Task: estimate the r²SCAN+rVV10 on rescaled PBEsol geometries result for (110) cleavage through a layer of substitutional Pd on Fe sites in Fe (Im-3m, cubic) (palladium sheet concentration 4.55/nm², equivalent to 1 in every 4 primitive planar cells, neutral supercell, split at an interlayer distance of 1.97 Å) (remark: the same calculation in PBEsol missed its lab check).
Answer: change in relaxed ideal work of fracture per Pd atom (energy at the new surface minus that in the bulk, negative if embrittling) -0.66 eV and relative change in relaxed work of separation with respect to the pure crystal -7.9 %